DFT results

1. amorphous-phase InGaZnO4, Ga atom (bonded to 5 O; 3.33 Å from the defect) at an O vacancy holding two H (charge +2; as one H on metal and a hydroxyl; the missing O was bonded to 1 In, 1 Ga and 1 Zn; nearest metals Zn at 1.9 Å, Ga at 2.0 Å, In at 2.5 Å, Ga at 2.7 Å and Ga at 3.1 Å): LAK on r2SCAN geometries (remark: such values missed their lab check; a learned potential made the glass) C_Q (e²qQ/h) of ⁷¹Ga -11.6 MHz